Computed values

Crystal & Space group & Functional & Result \\
\hline
SnGeSi6O16 & C2 & PBEsol & Hill-averaged shear modulus GH 27.80 GPa; VRH Young's modulus 49.31 GPa; highest zone-center phonon frequency of the computed cell 1179 1/cm; energy of mixing ΔE_mix (reference states: GeSi3O8 and SnSi3O8, both in space group C2) 0.785 meV per atom; νH -0.113; longitudinal sound velocity vl (polycrystalline) 4.254 km s⁻¹ \\
As2O6Pb & P-31m & PBEsol & Hill-averaged shear modulus GH 55.65 GPa; VRH Young's modulus 144.8 GPa; elastic stiffness constant C11 255.2 GPa; elastic stiffness constant C12 109.1 GPa; elastic stiffness constant C13 71.78 GPa; elastic stiffness constant C33 139.9 GPa \\
LaO8P2Y & I-4m2 & SevenNet-0 (machine-learned potential) & Hill-averaged shear modulus GH 41.61 GPa; VRH Young's modulus 111.6 GPa; highest zone-center phonon frequency of the computed cell 1021 1/cm; energy of mixing ΔE_mix (reference states: YPO4 and LaPO4, both in space group I41/amd) 17.90 meV per atom; νH 0.341; longitudinal sound velocity vl (polycrystalline) 6.277 km s⁻¹ \\
As2BaLi2MgO8 & P-3 & MACE-MPA-0 (machine-learned potential) & Hill-averaged shear modulus GH 48.03 GPa; VRH Young's modulus 120.5 GPa; elastic stiffness constant C11 153.4 GPa; elastic stiffness constant C12 53.83 GPa; elastic stiffness constant C13 45.54 GPa; elastic stiffness constant C33 140.5 GPa \\